First-principles data

1. monoclinic Sc8P3S4 (space group C2/m, monoclinic), neutral vacancy on the scandium sublattice (next to 1 P and 4 S), supercell size: 30 atoms: MS-B86bl DOS within ~0.4 eV of E_F 0.373 states/eV per atom
2. hexagonal WNi2 (space group P6/mmm, hexagonal): WC (remark: doubtful: it includes the strain energy of another functional's geometry) E_form -0.07 eV per atom
3. Ba5SrZn6Ga2 (space group P1), far pair: r2SCAN+SOC (remark: doubtful: it includes the strain energy of another functional's geometry) binding energy E_b of the defect pair (negative for attraction) -0.010 eV
4. monoclinic Cu2ZnSiSe2Te2 (space group C2, monoclinic): r²SCAN lattice parameter a 12.78 Å, cell parameter along the b axis 5.758 Å, length of lattice vector c 5.735 Å
5. orthorhombic Ca2HfO4 (space group Pbam, orthorhombic), (100) slab, 8.5 Å thin film: LDA VBM depth below vacuum 5.96 eV
6. tetragonal MgSc2Co (space group P4/mmm, tetragonal), (110) slab, 6.6 Å thin film: GGA-PBEsol (remark: doubtful) DOS within ~0.2 eV of E_F 1.029 states/eV per atom
7. tetragonal NiAg2Al4 (space group I4mm, tetragonal): PBEsol+DMFT largest long-lived d-shell local moment in the paramagnetic state 0.000 μ_B, instantaneous d-shell moment (maximum over sites) 0.912 μ_B
8. SrS3, (100) film, about 13 Å thick: HSE06 calculated E_g^dir 2.343 eV
9. rhombohedral SrAg2Zn (space group R-3m, rhombohedral), (11-20) slab, 4.5 Å thin film: HSE06 DOS within ~0.2 eV of E_F 0.260 states/eV per atom
10. trigonal SrPtTeO6 (space group P312, trigonal), (11-20) slab, 10.5 Å thin film: GGA-PBEsol specific surface energy 1.49 J m-2
11. tetragonal W2MoGe3Si3 (space group I4mm, tetragonal), (110) slab, 9.2 Å thin film: HSE12s (remark: doubtful: it includes the strain energy of another functional's geometry) specific surface energy 2.27 J m-2
12. cubic potassium polonide (K2Po) (space group Fm-3m, cubic): HSE06 volume per atom 49.1 Å³ per atom